DFT results

| formula | space group | method | result |
|---|---|---|---|
| ICl | P21/c | r2SCAN+rVV10 | mean Bader effective charge QB of I 0.41 e; mean Bader effective charge QB of Cl -0.41 e |
| Y2ScRh3 | Cmmm | r2SCAN meta-GGA | formation energy from the elements -0.91 eV per atom |
| La2MgPdO6 | P21/c | r2SCAN meta-GGA | stiffness coefficient c11 265 GPa; stiffness coefficient c12 124 GPa; stiffness coefficient c13 111 GPa; stiffness coefficient c22 206 GPa; stiffness coefficient c23 84.9 GPa; stiffness coefficient c33 279 GPa |
| Ba3Pd4Bi2Sb2 | P-3m1 | r2SCAN+rVV10 | Bi 6p orbital occupancy per atom 3.6; bismuth 6p band centre (filled states only, Fermi level at zero) -2.83 eV; Sb 5s orbital occupancy per atom 1.7; antimony 5s band centre (filled states only, Fermi level at zero) -9.01 eV; Sb 5p orbital occupancy per atom 4.2; antimony 5p band centre (filled states only, Fermi level at zero) -2.09 eV |